With DFT-r2SCAN, we obtain for interstitial H (charge -1; with two electrons trapped on metals) in low-density amorphous InGaZnO4 (5.24 g/cm³) (remark: not checked against measurements; a learned potential made the glass; without the cell's charged background, about 0.2 eV higher per unit of positive charge; with the core hole its sign may differ; some sites may ionize in a larger cell; some sites aren't minima in HSE06; most sites include a lasting rearrangement of the glass; most sites are probably less stable than at charge +1) an initial-state O 1s binding-energy shift (averaged over the O other than a hydroxyl's within 4 Å of the defect, relative to the same atoms without it, mean over 32 sites) of -0.10 eV, an initial-state O 1s binding-energy shift (averaged over the O other than a hydroxyl's within 4 Å of the defect, relative to the same atoms without it, lowest of 32 sites) of -0.30 eV and an initial-state O 1s binding-energy shift (averaged over the O other than a hydroxyl's within 4 Å of the defect, relative to the same atoms without it, highest of 32 sites) of 0.07 eV.